Simulation summary

According to DFT (r2SCAN), the (110) t-triiron boride surface (I-4) has a surface formation energy of 2.34 J/m2.
According to DFT (r2SCAN), the (112) Al5GaSc2 surface (P4/mmm) has a surface formation energy of 1.28 J/m2.
According to DFT (r2SCAN), the (010) surface of LiVO3 (P21/c) (remark: perhaps lowered by a distortion) has a surface formation energy of 0.44 J/m2.
At the r2SCAN+rVV10 level, the (010) Sc10O6Se9 surface (P-1) shows a surface formation energy of 0.84 J/m2.
At the r2SCAN+rVV10 level, the (01-11) SnPrKTeSe2 surface (P3m1) shows a surface formation energy of 0.49 J/m2.
According to DFT (r2SCAN), the (211) AlCuSi2As4 surface (P-42c) has a surface formation energy of 0.88 J/m2.
At the r2SCAN+rVV10 level, the (331) Be4TeSe3 surface (P-43m) shows a surface formation energy of 0.83 J/m2.
According to r2SCAN+rVV10, the (001) Sn6Hg surface (Cmcm) (remark: may be polar) has a surface formation energy of 0.61 J/m2.
At the r2SCAN+rVV10 level, the (311) surface of InCl (Fm-3m) (remark: perhaps lowered by a distortion) shows a surface formation energy of 0.11 J/m2.
According to DFT (r2SCAN), the (11-23) bismuth scandium oxide surface (R3c) has a surface formation energy of 1.09 J/m2.
At the DFT-PBEsol level, the (111) surface of WRe (P4/nmm) shows a surface formation energy of 3.56 J/m2.
At the DFT (r2SCAN) level, the (10-11) Mg3YAs3 surface (R-3) shows a surface formation energy of 0.78 J/m2.
According to DFT (r2SCAN), the (110) Y5Si3N9 surface (Cmce) has a surface formation energy of 1.60 J/m2.
At the DFT (r2SCAN) level, the (111) surface of Au2InSb (Pm) shows a surface formation energy of 0.56 J/m2.
At the DFT (r2SCAN) level, the (11-20) Ti3AlSi3O12N surface (R3) shows a surface formation energy of 1.29 J/m2.
At the DFT (r2SCAN) level, the (110) surface of Pt2SeS (P-4m2) shows a surface formation energy of 0.99 J/m2.